Formula	Space group	Case	Theory	Remark	Result
Ga₃AlP₄	P4̄3m, #215	manganese interstitial defect (Mnᵢ), alloy with an ordered atomic arrangement	r²SCAN	a lower state may be missing	no. of unpaired electrons for defect charge +2 5; no. of unpaired electrons for defect charge +1 4; no. of unpaired electrons for defect charge 0 3; μ_Mn in the PAW sphere at defect charge state q = +2 3.97 μ_B; μ_Mn in the PAW sphere at defect charge state q = +1 3.51 μ_B; μ_Mn in the PAW sphere at defect charge state q = 0 3.18 μ_B
amorphous indium zinc oxide with an atomic In:Zn ratio of 1:3	-	O atom (bonded to 1 In and 3 Zn; 3.17 Å from the defect) at an O vacancy (charge +2; the missing O was bonded to 2 In and 2 Zn; nearest metals In at 2.4 Å, In at 2.5 Å, Zn at 2.5 Å, Zn at 2.9 Å and Zn at 2.9 Å)	LAK on r2SCAN geometries	such values missed their lab check; a learned potential made the glass	¹⁷O quadrupole coupling constant (C_Q) 2.46 MHz
CH₄ on pristine cubic (zinc-blende) ZnS(110)	-	associative (non-dissociative) adsorption at 0.82 nm⁻²	HSE06-D3//r2SCAN+rVV10	the same calculation in r2SCAN+rVV10 missed its lab check	electronic adsorption energy ΔE_ads, exothermic negative -0.24 eV
gas-phase dissociative ionization e⁻ + Cu(acac)(py) → Cu(py)⁺ + acac + 2 e⁻	-	acac: acetylacetonato, py: pyridine	ωB97M-V//ωB97X-D3(BJ)	not checked against measurements	thermochemical threshold Eth(0 K) 9.45 eV
amorphous indium gallium oxide with an atomic In:Ga ratio of 1:2	-	O atom (bonded to 1 In and 2 Ga at 1.89 to 2.02 Å), no defects, quench #7	HSE06 on r2SCAN geometries	such values missed their lab check; a learned potential made the glass	¹⁷O quadrupole coupling constant (C_Q) 4.41 MHz
F-terminated amorphous Al₂O₃ (7.2 F nm⁻²)	-	C atom (bonded to 3 H and C) of intact adsorbed Pt(MeCp)Me3, surface coverage 0.90 nm⁻²	PBEsol ΔSCF on r2SCAN+rVV10 geometries	its lab check passed, but had no case like this; one small patch, and a learned potential made the glass; the surface is metastable, as it has a lower form	C 1s binding energy (referenced to the vacuum level of the adsorbate-free surface, calibrated to one measured line) 290.91 eV
near-interface H interstitial in HfO₂/Si(001)	-	0.1 Å into the amorphous HfO2 from interface 2, the lower (001) face of Si against HfO2, bonded to 1 O at charge +1, bonded to 1 H at charge -1, Fermi level at the VBM of Si, against H2 molecules	HSE	one site in one model; its depth differs with its charge; not checked against measurements	ΔHf (q = +1) -0.68 eV
bare Co(0001)	-	Mg atom (bonded to 3 C, and to 3 Co of the surface) of intact adsorbed MgCp2, coverage 1.19 per nm²	RPBE ΔSCF on r2SCAN+rVV10 geometries	not checked against measurements; partly dissociated, with a bond stretched by over 18%; at best metastable, as a reacted form is lower	core-level Mg 2p3/2 binding-energy shift (relative to Mg bonded to 10 C in gaseous MgCp2, after adding the adsorbate-free surface's work function) -1.68 eV